Computed values

compound & space group & system & functional & remark & result \\
\hline
monoclinic ordered Cu2Al0.5Ga0.5S3 & Cm, no. 8 & +2.4% biaxial strain in the (001) plane, other dimensions held & PET-OMAD-S (machine-learned potential) & - & lowest optical phonon at the zone centre (negative if imaginary) 64.16 cm⁻¹ \\
cubic BaPO3 & Fm-3m, no. 225 & - & r2SCAN meta-GGA & - & lowest optical phonon at the zone centre (negative if imaginary) -498.6 cm⁻¹ \\
trigonal SnZr2S3Se3 & P3m1, no. 156 & - & r2SCAN+D3(BJ) & - & lowest optical phonon at the zone centre (negative if imaginary) 22.47 cm⁻¹ \\
MgZnS2 & Pna21 & +0.5% biaxial strain in the (001) plane & DFT (PBEsol) & - & lowest optical phonon at the zone centre (negative if imaginary) 71.22 cm⁻¹; mean electronic relative permittivity 4.983; long-wavelength refractive index (mean over directions) 2.232 \\
monoclinic Ge3C & C2/m, no. 12 & - & PET-OMAD-S (machine-learned potential) & - & lowest optical phonon at the zone centre (negative if imaginary) 70.68 cm⁻¹ \\
Zr8Pt2AgAu & I4/mmm & -2.4% biaxial strain in the (100) plane & EAM (force field) & - & lowest optical phonon at the zone centre (negative if imaginary) 43.74 cm⁻¹ \\
tetragonal InCu2Co & P4/mmm, no. 123 & - & DFT (PBEsol) & - & lowest optical phonon at the zone centre (negative if imaginary) 124.0 cm⁻¹; resistivity from phonons at 300 K (in the basal plane) 8.868 μΩ cm; resistivity from phonons at 300 K (along c) 18.55 μΩ cm; electron-phonon coupling constant λ 0.142; electrons' mean free path at 300 K 15.80 nm \\
rhombohedral AlGaY3Sb5 & R3m, no. 160 & - & PET-OMAD-S (machine-learned potential) & - & lowest optical phonon at the zone centre (negative if imaginary) -33.84 cm⁻¹ \\
tetragonal InCuAg2 & P4/mmm, no. 123 & - & PET-OMAD-S (machine-learned potential) & - & lowest optical phonon at the zone centre (negative if imaginary) 81.32 cm⁻¹ \\
orthorhombic TiWC2 & Amm2, no. 38 & - & DFT (PBEsol) & - & lowest optical phonon at the zone centre (negative if imaginary) 145.8 cm⁻¹; electron-phonon coupling constant λ 0.587; electrons' mean free path at 300 K 2.549 nm \\
tetragonal PdZr2Sb3 & P-4m2, no. 115 & +3% biaxial strain in the (001) plane & DFT (PBEsol) & - & lowest optical phonon at the zone centre (negative if imaginary) 56.10 cm⁻¹ \\
tetragonal CuRhAg4 & I422, no. 97 & on the lattice of Mg4RhCu & r2SCAN meta-GGA & - & lowest optical phonon at the zone centre (negative if imaginary) 24.06 cm⁻¹ \\
Ta2Si & I4/mcm & +1.5% biaxial strain in the (001) plane & PET-OMAD-S (machine-learned potential) & - & lowest optical phonon at the zone centre (negative if imaginary) 95.92 cm⁻¹ \\
tetragonal WTi2 & I4/mmm, no. 139 & +3% biaxial strain in the (001) plane, other dimensions held & HISS & - & lowest optical phonon at the zone centre (negative if imaginary) 106.3 cm⁻¹ \\
TaZr2Te6 & P-3m1 & - & rVV10 & - & lowest optical phonon at the zone centre (negative if imaginary) 20.79 cm⁻¹ \\
PdRuF6 & R-3 & -0.5% biaxial strain in the (0001) plane & r2SCAN meta-GGA & - & lowest optical phonon at the zone centre (negative if imaginary) -849.6 cm⁻¹ \\
triclinic Tl2SiSe3 & P-1, no. 2 & -2.4% biaxial strain in the (001) plane & SevenNet-0 (machine-learned potential) & - & lowest optical phonon at the zone centre (negative if imaginary) 15.71 cm⁻¹ \\
rhombohedral ordered AlP0.4As0.2Sb0.4 & R3m, no. 160 & - & PET-OMat-S (machine-learned potential) & - & lowest optical phonon at the zone centre (negative if imaginary) 39.68 cm⁻¹ \\
monoclinic V3Ba2O9 & P21, no. 4 & +1% biaxial strain in the (001) plane & r2SCAN meta-GGA & - & lowest optical phonon at the zone centre (negative if imaginary) 46.75 cm⁻¹ \\
hexagonal diamond Si & P63/mmc & -1% uniaxial strain along [0001] & DFT-LDA & - & lowest optical phonon at the zone centre (negative if imaginary) 89.93 cm⁻¹ \\
rhombohedral RuNaF6 & R-3, no. 148 & - & r2SCAN meta-GGA & doubtful: two programs disagree under PBEsol & lowest optical phonon at the zone centre (negative if imaginary) 82.20 cm⁻¹ \\
tetragonal MoV7 & I4/mmm, no. 139 & - & HSE06 hybrid DFT & - & lowest optical phonon at the zone centre (negative if imaginary) 129.7 cm⁻¹ \\
trigonal ordered Ba0.5Sr0.5CuZn & P-3m1, no. 164 & - & HSE06 hybrid DFT & - & lowest optical phonon at the zone centre (negative if imaginary) 57.98 cm⁻¹ \\
Ca4Zr3O10 & I4/mmm & - & DFT (PBEsol) & - & lowest optical phonon at the zone centre (negative if imaginary) -173.7 cm⁻¹; mean electronic relative permittivity 4.504; long-wavelength refractive index (mean over directions) 2.122; birefringence (extraordinary less ordinary index) 0.024 \\